Relaxed structures from a DFT study of Fe on Al's site at the Sb core of the 30° Shockley partial in AlSb (F-43m)

They can include metastable forms and reference structures, such as a clean host or a free molecule. Learned potentials proposed many of the starting structures, and made any amorphous part.

The defect in the perfect supercell (Al287FeSb288, net moment 5 μB), relaxed in r2SCAN:
576
Lattice="22.7057 -21.4071 0 22.7057 21.4071 0 0 0 17.4789" pbc="T T T"
Sb 22.706 -18.735 0
Al 25.229 -17.842 0
Sb 17.662 -15.165 0
Sb 25.23 -15.166 0
Al 20.185 -14.273 0
Al 27.753 -14.274 0
Sb 12.616 -11.595 0.001
Sb 20.184 -11.597 0
Sb 27.753 -11.598 -0.001
Al 15.139 -10.704 0.001
Al 22.707 -10.706 0.001
Al 30.275 -10.704 0.003
Sb 15.138 -8.028 0.001
Sb 22.704 -8.029 0.001
Al 10.092 -7.136 0.001
Al 17.661 -7.136 0.001
Al 25.226 -7.138 0.003
Sb 10.092 -4.46 0.001
Sb 17.661 -4.46 0.001
Sb 25.223 -4.461 0.001
Sb 40.367 -4.494 0.001
Al 5.046 -3.569 0
Al 12.615 -3.568 0.001
Al 20.183 -3.568 0.001
Al 27.741 -3.564 0.002
Sb 5.047 -0.892 0
Sb 12.615 -0.892 0
Sb 20.183 -0.892 0.001
Sb 27.748 -0.89 0.001
Sb 42.887 -0.9 -0.001
Al 7.57 0 0
Al 15.138 0.001 0.001
Al 22.705 0.001 0.001
Al 30.267 0.009 0.002
Al 37.843 -0.001 0.003
Sb 7.571 2.677 0
Sb 15.139 2.676 0.001
Sb 22.706 2.676 0.001
Sb 30.274 2.682 0.001
Sb 37.845 2.675 -0.001
Al 10.094 3.571 -0.001
Al 17.662 3.566 0.003
Al 25.228 3.569 0.001
Al 32.798 3.572 0.003
Al 40.368 3.566 0
Sb 10.098 6.248 -0.001
Sb 17.664 6.239 0.004
Sb 25.229 6.244 0.002
Sb 32.798 6.246 0.002
Al 20.185 7.136 0.002
Al 27.752 7.136 0.001
Al 35.322 7.136 0.001
Sb 12.647 9.822 0.001
Sb 20.186 9.81 0.002
Sb 27.753 9.811 0.001
Al 22.707 10.702 0.002
Al 30.275 10.703 0.001
Sb 22.712 13.377 0.004
Sb 30.275 13.379 0.001
Al 25.232 14.269 0.003
Sb 25.23 16.946 0.001
Al 22.704 21.403 -0.001
Al 36.627 -7.168 2.044
Al 21.445 -17.842 2.185
Sb 21.446 -15.166 2.185
Sb 29.016 -15.164 2.184
Al 16.401 -14.273 2.185
Al 23.969 -14.274 2.185
Sb 16.4 -11.597 2.185
Sb 23.969 -11.597 2.185
Sb 31.543 -11.595 2.183
Al 11.354 -10.704 2.186
Al 18.923 -10.705 2.186
Al 26.492 -10.707 2.185
Sb 11.354 -8.028 2.186
Sb 18.922 -8.029 2.186
Sb 26.49 -8.03 2.186
Sb 34.079 -8.018 2.151
Al 13.877 -7.136 2.186
Al 21.445 -7.137 2.187
Al 29.014 -7.144 2.188
Sb 6.307 -4.46 2.186
Sb 13.877 -4.46 2.186
Sb 21.444 -4.461 2.187
Sb 29.01 -4.467 2.178
Sb 36.579 -4.483 2.151
Al 8.83 -3.568 2.185
Al 16.399 -3.567 2.186
Al 23.965 -3.567 2.187
Al 31.522 -3.558 2.193
Al 39.098 -3.578 2.171
Sb 1.261 -0.895 2.184
Sb 8.831 -0.892 2.185
Sb 16.399 -0.891 2.186
Sb 23.967 -0.892 2.186
Sb 31.542 -0.887 2.178
Sb 39.106 -0.9 2.183
Al 3.784 -0.002 2.185
Al 11.353 0.002 2.185
Al 18.922 0 2.187
Al 26.488 0.002 2.187
Al 34.067 0.001 2.188
Al 41.628 -0.004 2.183
Sb 3.785 2.674 2.185
Sb 11.354 2.678 2.184
Sb 18.922 2.675 2.188
Sb 26.49 2.677 2.186
Sb 34.061 2.677 2.186
Sb 41.629 2.672 2.185
Al 6.308 3.567 2.185
Al 13.877 3.572 2.184
Al 21.445 3.568 2.187
Al 29.012 3.57 2.188
Al 36.585 3.567 2.185
Sb 13.878 6.248 2.183
Sb 21.445 6.243 2.188
Sb 29.014 6.245 2.187
Sb 36.584 6.243 2.185
Al 8.833 7.136 2.183
Al 16.4 7.145 2.181
Al 23.967 7.136 2.187
Al 31.537 7.136 2.187
Sb 16.398 9.82 2.176
Sb 23.969 9.811 2.188
Sb 31.537 9.812 2.186
Al 11.36 10.713 2.171
Al 18.921 10.704 2.186
Al 26.491 10.703 2.187
Sb 18.913 13.377 2.176
Sb 26.492 13.379 2.188
Al 21.436 14.267 2.181
Al 29.014 14.271 2.187
Sb 21.441 16.943 2.183
Al 23.964 17.836 2.184
Al 32.817 -7.147 4.349
Al 35.337 -3.583 4.349
Sb 15.124 13.389 4.324
Sb 22.707 -18.734 4.37
Al 25.23 -17.841 4.37
Sb 17.662 -15.166 4.37
Sb 25.231 -15.165 4.37
Al 20.185 -14.273 4.37
Al 27.754 -14.273 4.37
Sb 12.616 -11.597 4.37
Sb 20.185 -11.597 4.37
Sb 27.756 -11.597 4.369
Al 15.139 -10.704 4.37
Al 22.708 -10.706 4.37
Al 30.28 -10.708 4.368
Sb 15.138 -8.028 4.37
Sb 22.708 -8.029 4.371
Sb 30.288 -8.031 4.366
Al 10.092 -7.135 4.371
Al 17.661 -7.136 4.371
Al 25.231 -7.139 4.372
Sb 10.092 -4.46 4.37
Sb 17.661 -4.46 4.371
Sb 25.233 -4.462 4.369
Sb 32.81 -4.469 4.352
Sb 40.359 -4.465 4.362
Al 5.043 -3.569 4.37
Al 12.615 -3.566 4.37
Al 20.183 -3.568 4.372
Al 27.756 -3.569 4.37
Sb 5.045 -0.893 4.37
Sb 12.615 -0.89 4.37
Sb 20.183 -0.892 4.372
Sb 27.754 -0.894 4.369
Sb 35.327 -0.904 4.366
Sb 42.888 -0.896 4.369
Al -0.001 -0.003 4.369
Al 7.568 0 4.37
Al 15.137 0.004 4.37
Al 22.705 0 4.371
Al 30.277 -0.004 4.37
Al 37.849 -0.005 4.368
Sb 7.57 2.676 4.37
Sb 15.137 2.68 4.37
Sb 22.706 2.675 4.371
Sb 30.278 2.672 4.369
Sb 37.846 2.672 4.369
Al 10.093 3.57 4.369
Al 17.659 3.574 4.371
Al 25.228 3.568 4.372
Al 32.801 3.566 4.372
Al 40.368 3.565 4.37
Sb 10.094 6.246 4.369
Sb 25.23 6.243 4.372
Sb 32.8 6.242 4.371
Sb 17.657 6.25 4.37
Al 12.616 7.143 4.367
Al 20.182 7.138 4.371
Al 27.752 7.136 4.372
Al 35.323 7.134 4.37
Sb 12.617 9.819 4.362
Sb 20.182 9.812 4.372
Sb 27.753 9.811 4.372
Al 15.141 10.714 4.36
Al 22.704 10.704 4.372
Al 30.276 10.704 4.371
Sb 22.699 13.38 4.37
Sb 30.276 13.379 4.372
Al 17.651 14.264 4.36
Al 25.224 14.27 4.371
Sb 25.225 16.946 4.37
Al 20.177 17.834 4.367
Al 31.542 -3.572 6.539
Al 21.446 -17.841 6.555
Sb 21.446 -15.165 6.555
Sb 29.015 -15.164 6.555
Al 16.401 -14.273 6.555
Al 23.97 -14.273 6.555
Sb 16.401 -11.597 6.555
Sb 23.971 -11.597 6.555
Sb 31.541 -11.596 6.554
Al 11.355 -10.704 6.555
Al 18.924 -10.705 6.555
Al 26.494 -10.707 6.554
Sb 11.354 -8.028 6.555
Sb 18.923 -8.029 6.555
Sb 26.499 -8.03 6.554
Sb 34.065 -8.028 6.553
Al 13.877 -7.135 6.555
Al 21.446 -7.137 6.555
Al 29.025 -7.142 6.553
Al 36.592 -7.143 6.552
Sb 6.307 -4.46 6.555
Sb 13.876 -4.459 6.555
Sb 21.448 -4.461 6.555
Sb 29.02 -4.465 6.552
Sb 36.583 -4.466 6.552
Al 8.83 -3.568 6.555
Al 16.399 -3.567 6.555
Al 23.971 -3.569 6.554
Al 39.107 -3.575 6.552
Sb 1.26 -0.894 6.555
Sb 8.831 -0.892 6.555
Sb 16.399 -0.891 6.555
Sb 23.969 -0.894 6.555
Sb 31.543 -0.897 6.552
Sb 39.106 -0.897 6.554
Al 3.783 -0.002 6.555
Al 11.353 0.002 6.555
Al 18.921 0.003 6.555
Al 26.491 -0.001 6.554
Al 34.069 -0.01 6.553
Al 41.629 -0.003 6.554
Sb 3.785 2.674 6.555
Sb 11.354 2.678 6.555
Sb 18.921 2.679 6.555
Sb 26.492 2.674 6.555
Sb 34.064 2.668 6.554
Sb 41.629 2.673 6.555
Al 6.308 3.567 6.555
Al 13.876 3.575 6.555
Al 21.444 3.569 6.555
Al 29.015 3.565 6.554
Al 36.586 3.565 6.554
Sb 21.444 6.244 6.556
Sb 29.016 6.241 6.555
Sb 36.584 6.241 6.555
Sb 13.874 6.251 6.555
Al 8.833 7.135 6.554
Al 16.396 7.146 6.556
Al 23.967 7.136 6.556
Al 31.538 7.135 6.555
Sb 16.392 9.824 6.556
Sb 23.968 9.812 6.556
Sb 31.538 9.81 6.555
Al 11.36 10.703 6.552
Al 18.918 10.706 6.556
Al 26.49 10.703 6.556
Sb 18.908 13.382 6.557
Sb 26.488 13.379 6.556
Al 21.434 14.269 6.556
Al 29.011 14.271 6.555
Sb 21.437 16.946 6.555
Al 23.961 17.836 6.555
Sb 22.706 -18.734 8.74
Al 25.229 -17.841 8.74
Sb 17.662 -15.165 8.74
Sb 25.231 -15.165 8.74
Al 20.185 -14.273 8.74
Al 27.754 -14.273 8.74
Sb 12.616 -11.597 8.74
Sb 20.185 -11.597 8.74
Sb 27.755 -11.597 8.74
Al 15.139 -10.704 8.74
Al 22.708 -10.705 8.739
Al 30.28 -10.708 8.74
Sb 15.138 -8.028 8.74
Sb 22.709 -8.029 8.739
Sb 30.286 -8.031 8.741
Al 10.092 -7.136 8.739
Al 17.661 -7.136 8.739
Al 25.233 -7.139 8.737
Sb 10.092 -4.46 8.739
Sb 17.661 -4.46 8.739
Sb 25.232 -4.463 8.739
Sb 32.816 -4.473 8.722
Sb 40.356 -4.464 8.746
Al 5.044 -3.569 8.74
Al 12.614 -3.567 8.74
Al 20.184 -3.568 8.738
Al 27.754 -3.569 8.733
Sb 5.046 -0.893 8.74
Sb 12.615 -0.891 8.74
Sb 20.184 -0.892 8.739
Sb 27.754 -0.894 8.739
Sb 35.327 -0.902 8.741
Sb 42.887 -0.896 8.741
Al 7.569 0 8.74
Al 15.137 0.003 8.739
Al 22.706 0 8.739
Al 30.276 -0.002 8.733
Al 37.849 -0.004 8.741
Sb 7.57 2.676 8.74
Sb 15.137 2.679 8.739
Sb 22.707 2.675 8.739
Sb 30.278 2.673 8.739
Sb 37.846 2.672 8.74
Al 10.093 3.57 8.74
Al 17.659 3.573 8.74
Al 25.229 3.568 8.739
Al 32.802 3.565 8.738
Al 40.368 3.565 8.74
Sb 10.094 6.246 8.741
Sb 25.23 6.243 8.739
Sb 32.8 6.241 8.739
Sb 17.658 6.25 8.741
Al 12.616 7.145 8.743
Al 20.182 7.137 8.74
Al 27.753 7.135 8.739
Al 35.323 7.134 8.739
Sb 12.614 9.822 8.745
Sb 20.182 9.812 8.74
Sb 27.754 9.81 8.739
Al 22.704 10.704 8.74
Al 30.276 10.703 8.739
Sb 22.699 13.379 8.741
Sb 30.276 13.379 8.739
Al 25.224 14.27 8.74
Sb 25.227 16.946 8.739
Al 20.175 17.835 8.743
Al 22.704 21.404 8.74
Al 32.814 -7.151 8.755
Al 35.34 -3.579 8.754
Al 15.139 10.714 8.752
Sb 15.123 13.39 8.782
Al 17.651 14.266 8.752
Al 21.445 -17.842 10.925
Sb 21.446 -15.166 10.925
Sb 29.016 -15.163 10.925
Al 16.401 -14.273 10.925
Al 23.969 -14.274 10.925
Sb 16.4 -11.597 10.925
Sb 23.969 -11.597 10.925
Sb 31.542 -11.593 10.927
Al 11.354 -10.704 10.924
Al 18.923 -10.705 10.924
Al 26.493 -10.707 10.924
Al 34.063 -10.691 10.936
Sb 11.354 -8.028 10.924
Sb 18.923 -8.029 10.924
Sb 26.492 -8.03 10.924
Al 13.877 -7.136 10.924
Al 21.445 -7.137 10.923
Al 29.018 -7.146 10.923
Sb 6.307 -4.46 10.924
Sb 13.877 -4.46 10.924
Sb 21.445 -4.461 10.923
Sb 29.007 -4.469 10.928
Al 8.83 -3.568 10.924
Al 16.399 -3.567 10.924
Al 23.968 -3.568 10.922
Al 39.094 -3.577 10.936
Al 31.51 -3.55 10.853
Sb 1.261 -0.894 10.925
Sb 8.831 -0.892 10.925
Sb 16.399 -0.891 10.924
Sb 23.968 -0.893 10.924
Sb 31.542 -0.884 10.928
Sb 39.104 -0.899 10.927
Al 3.784 -0.001 10.925
Al 11.353 0.001 10.925
Al 18.922 0 10.923
Al 26.489 0.001 10.922
Al 34.07 -0.001 10.923
Al 41.627 -0.004 10.926
Sb 3.786 2.675 10.925
Sb 11.354 2.677 10.925
Sb 18.922 2.675 10.922
Sb 26.491 2.676 10.924
Sb 34.061 2.674 10.924
Sb 41.628 2.672 10.925
Al 6.309 3.568 10.925
Al 13.877 3.571 10.925
Al 21.445 3.568 10.923
Al 29.013 3.568 10.922
Al 36.585 3.566 10.924
Sb 13.878 6.246 10.924
Sb 21.446 6.243 10.923
Sb 29.015 6.243 10.924
Sb 36.583 6.242 10.925
Al 8.833 7.137 10.926
Al 16.4 7.144 10.93
Al 23.968 7.136 10.923
Al 31.537 7.136 10.923
Sb 16.398 9.82 10.935
Sb 23.969 9.811 10.924
Sb 31.537 9.811 10.924
Al 18.922 10.703 10.927
Al 26.491 10.703 10.924
Sb 18.913 13.377 10.935
Sb 26.491 13.378 10.922
Al 21.438 14.267 10.93
Al 29.014 14.271 10.924
Sb 21.443 16.944 10.924
Al 23.966 17.837 10.925
Sb 34.07 -8.011 10.962
Sb 36.569 -4.476 10.961
Al 36.613 -7.158 11.051
Sb 22.707 -18.734 13.11
Al 25.23 -17.841 13.11
Sb 17.661 -15.166 13.11
Sb 25.231 -15.164 13.11
Al 20.184 -14.274 13.109
Al 27.754 -14.272 13.109
Sb 12.616 -11.596 13.109
Sb 20.184 -11.597 13.109
Sb 27.755 -11.595 13.11
Al 15.139 -10.704 13.109
Al 22.707 -10.706 13.109
Al 30.277 -10.7 13.107
Sb 15.138 -8.028 13.109
Sb 22.704 -8.029 13.108
Sb 30.271 -8.021 13.116
Al 10.092 -7.136 13.109
Al 17.661 -7.136 13.109
Al 25.226 -7.138 13.107
Sb 10.092 -4.46 13.109
Sb 17.661 -4.46 13.109
Sb 25.227 -4.461 13.108
Sb 40.372 -4.489 13.101
Sb 32.761 -4.434 13.098
Al 5.046 -3.569 13.109
Al 12.615 -3.568 13.109
Al 20.183 -3.568 13.108
Al 27.747 -3.564 13.112
Sb 5.047 -0.893 13.109
Sb 12.615 -0.892 13.109
Sb 20.183 -0.892 13.108
Sb 27.749 -0.89 13.109
Sb 35.313 -0.891 13.116
Sb 42.888 -0.898 13.11
Al -0.001 -0.003 13.11
Al 7.569 0 13.11
Al 15.138 0.001 13.109
Al 22.705 0.001 13.108
Al 30.269 0.003 13.112
Al 37.84 -0.005 13.107
Sb 7.571 2.676 13.109
Sb 15.139 2.676 13.109
Sb 22.706 2.676 13.109
Sb 30.275 2.678 13.108
Sb 37.843 2.672 13.11
Al 10.094 3.57 13.11
Al 17.662 3.567 13.108
Al 25.228 3.569 13.108
Al 32.798 3.571 13.107
Al 40.367 3.565 13.109
Sb 10.096 6.246 13.11
Sb 17.664 6.24 13.108
Sb 25.229 6.244 13.109
Sb 32.798 6.245 13.108
Al 12.621 7.139 13.111
Al 20.185 7.135 13.109
Al 27.752 7.136 13.108
Al 35.322 7.136 13.109
Sb 12.643 9.815 13.101
Sb 20.187 9.809 13.11
Sb 27.753 9.811 13.109
Al 22.707 10.702 13.109
Al 30.275 10.703 13.109
Al 15.164 10.751 13.134
Sb 22.711 13.377 13.108
Sb 30.275 13.379 13.109
Al 17.624 14.23 13.135
Al 25.231 14.269 13.108
Sb 25.229 16.946 13.109
Al 20.182 17.832 13.111
Al 32.807 -7.166 13.172
Al 35.352 -3.566 13.172
Sb 15.103 13.404 13.309
Fe 34.269 -5.503 15.152
Al 21.445 -17.843 15.294
Sb 21.445 -15.167 15.294
Sb 29.017 -15.162 15.294
Al 16.401 -14.271 15.294
Al 23.968 -14.275 15.294
Sb 16.4 -11.596 15.294
Sb 23.966 -11.599 15.294
Sb 31.537 -11.588 15.294
Al 11.354 -10.704 15.294
Al 18.923 -10.704 15.294
Al 26.489 -10.708 15.294
Sb 34.223 -8.058 15.307
Sb 11.354 -8.028 15.294
Sb 18.922 -8.028 15.294
Sb 26.479 -8.031 15.294
Al 13.877 -7.136 15.294
Al 21.445 -7.136 15.294
Al 29 -7.145 15.296
Sb 36.663 -4.606 15.306
Sb 6.308 -4.461 15.294
Sb 13.877 -4.46 15.294
Sb 21.444 -4.46 15.294
Sb 28.996 -4.468 15.299
Al 8.83 -3.568 15.294
Al 16.399 -3.567 15.294
Al 23.965 -3.567 15.293
Al 39.153 -3.57 15.288
Al 31.5 -3.543 15.292
Sb 1.263 -0.894 15.294
Sb 8.831 -0.892 15.294
Sb 16.399 -0.892 15.294
Sb 23.966 -0.892 15.294
Sb 31.538 -0.873 15.299
Sb 39.097 -0.897 15.294
Al 3.785 -0.001 15.294
Al 11.354 0 15.294
Al 18.922 0 15.294
Al 26.486 0.003 15.295
Al 34.063 0.016 15.296
Al 41.627 -0.007 15.294
Sb 3.787 2.676 15.294
Sb 11.355 2.676 15.294
Sb 18.922 2.675 15.295
Sb 26.49 2.677 15.294
Sb 34.058 2.687 15.295
Sb 41.626 2.671 15.294
Al 6.31 3.568 15.294
Al 13.877 3.57 15.294
Al 21.445 3.568 15.294
Al 29.012 3.57 15.293
Al 36.585 3.57 15.294
Sb 13.882 6.244 15.294
Sb 21.446 6.243 15.295
Sb 29.014 6.245 15.294
Sb 36.584 6.245 15.294
Al 8.835 7.138 15.294
Al 16.408 7.131 15.296
Al 23.967 7.136 15.295
Al 31.537 7.136 15.294
Sb 16.409 9.795 15.301
Sb 23.969 9.811 15.295
Sb 31.537 9.812 15.294
Al 11.37 10.656 15.288
Al 18.923 10.702 15.295
Al 26.491 10.703 15.295
Sb 18.941 13.376 15.301
Sb 26.492 13.379 15.295
Al 21.453 14.264 15.296
Al 29.014 14.27 15.294
Sb 21.447 16.942 15.294
Al 23.967 17.837 15.294
Sb 15.083 13.418 17.238
Al 32.8 -7.185 17.425
Al 35.367 -3.555 17.425
Sb 30.264 -8.028 17.477
Sb 32.813 -4.471 17.458
Sb 35.316 -0.883 17.477
Al 12.621 7.145 17.476
Al 15.166 10.773 17.464
Al 17.604 14.221 17.464
Al 20.176 17.829 17.476
